homonuclear pair of neutral lithium atoms in isolation, lowest-energy electronic state found by scalar-relativistic r2SCAN => energy of the next electron configuration found above the lowest at 0.9 Å separation 0.37 eV, energy of the next electron configuration found above the lowest at 1 Å separation 0.34 eV, energy of the next electron configuration found above the lowest at 1.1 Å separation 0.28 eV, energy of the next electron configuration found above the lowest at 1.2 Å separation 0.18 eV, energy of the next electron configuration found above the lowest at 1.3 Å separation 0.07 eV, energy of the next electron configuration found above the lowest at 1.4 Å separation 0.07 eV
Ge₄Se₃S (P1̄), point defect B_{Se}, ordered alloy, site 2i (3 × Ge, avg. 2.56 Å), optimal growth for this defect, Δμ(B) = -0.38 eV, Δμ(Se) = -0.48 eV vs. pure elements by r2SCAN+rVV10 with HSE06 band edges (remark: not checked against measurements) => ΔEf(q = -3) with the Fermi energy at the VBM 5.54 eV
MoO₂Cl₂ + Si₂H₆ → Mo(SiH₃O)₂Cl₂ (addition, gas phase) by CCSD(T)//ωB97X-D3(BJ) (remark: not checked against measurements) => ΔH_rxn at 298 K -138.6 kJ/mol
sixfold-coordinated site on ScF₃(100), reaction Sc(acac)* + F* + Hacac(g) → Sc(acac)2* + HF(g) at a top Sc atom (originally bonded to 6 F), A = 1.62 nm² per surface cell by HSE06-D3(BJ)//r2SCAN+rVV10 (remark: not checked against measurements; a state may be metastable; crowded by its periodic images) => reaction energy of ligand uptake 0.14 eV
non-crystalline In₂O₃, O atom (bonded to 4 In; 3.97 Å from the defect) at interstitial H (charge -1; as H on metal; nearest metals In at 1.9 Å, In at 2.0 Å, In at 2.9 Å, In at 3.1 Å and In at 3.1 Å) by DFT-r2SCAN (remark: such values missed their lab check; a learned potential made the glass; usually not the lowest form at this charge) => ¹⁷O quadrupole coupling C_Q (eQV_zz/h) -1.64 MHz, η (EFG) 0.49
the Σ77 (8-23)[11-2] symmetric tilt grain boundary in CsCl-type RuAl by LAK + Landauer transport (remark: the same calculation in r2SCAN missed its lab check on pure metals' clean boundaries) => specific resistance 0.917 fΩ m², mean electron reflectance 54.8 %, Landauer conductance per unit area 0.5981 ×10¹⁵ S/m²
a bilayer of WSSe (Se-W-S from the bottom) on MoSSe (S-Mo-Se from the bottom) sliding from AbA BcB to AbA CaC stacking, sites lettered from the bottom, anions in capitals, strained to a common lattice by optB86b-vdW (remark: not checked against measurements) => a-axis lattice constant 3.229 Å, change in the vacuum-to-vacuum electric potential difference, top minus bottom 74.0 mV, 2D ferroelectric polarization (half the magnitude of the out-of-plane dipole change per area on switching) 0.328 pC/m
amorphous InGaZnO4, In atom (neighbours O at 2.05, 2.05, 2.06, 2.18 and 2.34 Å; nearest metal Ga at 3.10 Å; 2.48 Å from the defect) at an O vacancy holding one H (charge 0; as H on metal; the missing O was bonded to 2 In and 1 Ga; nearest metals Ga at 2.1 Å, Ga at 2.3 Å, In at 2.5 Å, In at 2.7 Å and In at 3.4 Å) by DFT-r2SCAN (remark: not checked against measurements; a learned potential made the glass; it may ionize in a larger cell; this method's Ga and In couplings were 30 to 70% too small in two measured radicals; the isotropic part lacks core polarization; this form is never the stable one in HSE06) => isotropic hyperfine constant A_iso of ¹¹⁵In 117 MHz, smallest-magnitude principal value of the ¹¹⁵In hyperfine tensor 115 MHz, principal ¹¹⁵In hyperfine coupling constant of intermediate magnitude 115 MHz, ¹¹⁵In A-tensor principal value (largest by absolute value) 122 MHz
CH₃C(CH)CH₂(ads) → CH₃C(CH)CH(ads) + H(ads) on the Mo(110) surface by optB88-vdW//rev-vdW-DF2 (remark: the same calculation in rev-vdW-DF2 missed its lab check) => barrier height from the adsorbed reactant to the transition state 0.43 eV
VAl₃ (I4/mmm), vacancy-mediated Al self-diffusion jump, initial site Al 2b, final site Al 4d, hop distance 2.78 Å, jump vector [-0.5, 0, -0.25] in crystal coordinates, Strukturbericht D0_22 by DFT-r2SCAN (remark: not checked against measurements) => activation barrier for the jump 1.01 eV, reverse migration barrier 1.25 eV
aqueous cleavage of the Si-Br bond of Si(SiH3)3-Br (a cluster model of silicon after a halogen's etch) by water (helped by F⁻), extra explicit waters: 3, etchant: 1 M, mechanism: associative by LC-ωPBE-D3(BJ)/SMD//B3LYP-D4 (remark: this method missed its lab check) => complexation free energy at 25 °C (reactant complex minus separated reactants) 31.0 kJ/mol, free energy of the adduct intermediate relative to the isolated reactants at 25 °C 14.4 kJ/mol, G(product complex) − G(separated reactants) at 25 °C -20.3 kJ/mol
gas-phase dissociative electron attachment e⁻ + SiF3(OMe) → SiF2(OMe)⁻ + F by ωB97M-V//ωB97X-D3(BJ) (remark: not checked against measurements) => thermodynamic threshold (T = 0 K) 4.87 eV
process SiF(OH)₃(g) + e⁻ → Si(OH)₃(g) + F⁺(g) + 2e⁻ by B2GP-PLYP-D3(BJ)//ωB97X-D3(BJ) (remark: not checked against measurements) => thermodynamic threshold (T = 0 K) 24.35 eV
gaseous MoF(OH)⁻, sextet, anion of: fluoro(hydroxo)molybdenum by ωB97X-D3(BJ) (remark: a ground state's spin is unsure) => harm. freq. (mode 1/6, ascending) 90 cm^-1, harm. freq. (mode 2/6, ascending) 104 cm^-1, harm. freq. (mode 3/6, ascending) 446 cm^-1, harm. freq. (mode 4/6, ascending) 478 cm^-1, harm. freq. (mode 5/6, ascending) 573 cm^-1, harm. freq. (mode 6/6, ascending) 3880 cm^-1
CH₃-terminated Si(111) (one CH₃ per top-layer Si), etch step (*Si)3Si(CH3) + H2O(g) + H2O(g) → (*Si)3Si(OH) + CH4(g) + H2O(g) (H2O replacing CH3, with a second H2O as the proton's relay), 1.15 nm² slab model by RPBE//r2SCAN+rVV10 (remark: r2SCAN+rVV10 missed its lab check on barriers) => activation energy Ea with respect to the adsorbed reactant state 4.06 eV, energy of the transition state with respect to the infinitely separated reactants 3.97 eV, reverse activation energy relative to the adsorbed products 4.97 eV
HfI₄ adsorbed on the clean α-Al₂O₃(0001) surface, adsorbed as the whole molecule, 0.73 per square nanometre by HSE06-D3//r2SCAN+rVV10 (remark: not checked against measurements; at best metastable, as a reacted form is lower in r2SCAN+rVV10) => adsorption energy, negative when adsorption is favourable -4.74 eV